Computed values

ordered Mg0.125Zn0.875Se in #216, interstitial Cl, ordered alloy; HSE06; nearest-neighbor Cl-Zn distance (charge state +1) 2.40 Å; nearest-neighbor Cl-Mg distance (charge state -1) 2.36 Å